Calculated properties

NbSiC2 (#186), neutral Si(C) defect (next to 1 Nb and 3 Si), relative to the pure elements, supercell of 32 atoms by PET-OMat-S (machine-learned potential) → defect formation enthalpy ΔHf 1.68 eV
Hf3ZrSe6Te2 (Pm), neutral Se vacancy (site 1 of 6), 24-atom cell, from the pure elements by PBE (remark: doubtful: it includes the strain energy of another functional's geometry) → defect formation enthalpy ΔHf 3.74 eV
Hf6FeGa2 (P-62m), neutral Ga-on-Hf antisite (13-fold site), 27-atom cell, from the pure elements by LDA (remark: doubtful: it includes the strain energy of another functional's geometry) → defect formation enthalpy ΔHf 0.59 eV
rock-salt PbSe (#225), neutral Pb(Se) defect, supercell size: 32 atoms, chemical potential limit: Se-rich by LDA (remark: doubtful: it includes the strain energy of another functional's geometry) → defect formation enthalpy ΔHf 3.12 eV
Li2AgIn (F-43m), neutral Li vacancy (next to 4 In and 4 Li), 32-atom cell, from the pure elements by PET-OMAD-S (machine-learned potential) → defect formation enthalpy ΔHf 0.88 eV
SrPd2As2 (#139), neutral v(Sr) defect, relative to the pure elements, supercell of 25 atoms by PBE (remark: doubtful: the cell's symmetry or starting geometry may have kept it from a lower structure) → defect formation enthalpy ΔHf 3.38 eV
Zr4ZnGeC2 (#187), neutral v(C) defect, relative to the pure elements, supercell of 32 atoms by PBEsol (remark: doubtful: it includes the strain energy of another functional's geometry) → defect formation enthalpy ΔHf 2.90 eV
TeSe (#5), neutral O(i) defect, supercell size: 36 atoms, chemical potential limit: Se-rich by PBE → defect formation enthalpy ΔHf -0.51 eV
InGaZnO4 (#160), neutral v(O) defect (next to 1 Ga), +0.8% biaxial strain in the (0001) plane of the ordered structure, 28-atom supercell, referenced to the pure elements by PBE → defect formation enthalpy ΔHf 4.09 eV
MoSeTe (P-6m2), neutral Te-on-Mo antisite (next to 6 Se), 24-atom cell, from the pure elements by rev-vdW-DF2 → defect formation enthalpy ΔHf 4.44 eV
KBe2BO3F2 (R32), neutral B vacancy, 36-atom cell, from the pure elements by r2SCAN+rVV10 (remark: doubtful: it includes the strain energy of another functional's geometry) → defect formation enthalpy ΔHf 11.60 eV
NbO2 (#88), neutral H(i) defect, supercell size: 24 atoms, chemical potential limit: Nb-rich by WC (remark: doubtful: it includes the strain energy of another functional's geometry) → defect formation enthalpy ΔHf 0.71 eV
KInSn (#216), neutral v(Sn) defect, relative to the pure elements, supercell of 24 atoms by PBE+D3 (remark: doubtful: it includes the strain energy of another functional's geometry) → defect formation enthalpy ΔHf -0.01 eV
PtSeTe (#156), neutral Te(Se) defect, relative to the pure elements, supercell of 27 atoms by LDA (remark: doubtful: it includes the strain energy of another functional's geometry) → defect formation enthalpy ΔHf 0.13 eV
Fe (#225), neutral v(Fe) defect, relative to the pure elements, supercell of 27 atoms by MACE-MPA-0 (machine-learned potential) → defect formation enthalpy ΔHf 1.72 eV; vs experiment: Fe (Im-3m): vacancy formation energy = 154 kJ/mol
monoclinic HfO2 (#14), neutral Cu(i) defect, supercell size: 24 atoms, chemical potential limit: O-rich by PBEsol (remark: doubtful) → defect formation enthalpy ΔHf 4.47 eV
Pb3S2Se (#71), neutral v(S) defect, relative to the pure elements, supercell of 30 atoms by PW91 (remark: doubtful: it includes the strain energy of another functional's geometry) → defect formation enthalpy ΔHf 1.89 eV
ScAlSb2 (#160), neutral v(Al) defect, relative to the pure elements, supercell of 28 atoms by r2SCAN (remark: doubtful: it includes the strain energy of another functional's geometry) → defect formation enthalpy ΔHf 3.18 eV
TiZrN2 (#123), neutral H(i) defect, relative to the pure elements, supercell of 32 atoms by PET-OMAD-S (machine-learned potential) → defect formation enthalpy ΔHf 1.50 eV
GeSi5 (#164), neutral Cu(i) defect, supercell size: 48 atoms, chemical potential limit: Ge-rich by LDA (remark: doubtful: it includes the strain energy of another functional's geometry) → defect formation enthalpy ΔHf 1.47 eV
Ba3Sr (#225), neutral v(Ba) defect (next to 8 Ba), supercell size: 32 atoms, chemical potential limit: Ba-rich by PBEsol → defect formation enthalpy ΔHf 0.95 eV
Ga4TeSe3 (#156), neutral Ga(i) defect, relative to the pure elements, supercell of 32 atoms by r2SCAN+D4 (remark: doubtful: it includes the strain energy of another functional's geometry) → defect formation enthalpy ΔHf 1.97 eV
Fe4CoPdNi2 (#38), neutral Fe(Pd) defect, relative to the pure elements, supercell of 32 atoms by r2SCAN (remark: doubtful: it includes the strain energy of another functional's geometry) → defect formation enthalpy ΔHf 0.02 eV
InGaAs2 (#156), neutral v(In) defect (site 1 of 3), relative to the pure elements, supercell of 48 atoms by MACE-MPA-0 (machine-learned potential) → defect formation enthalpy ΔHf 2.15 eV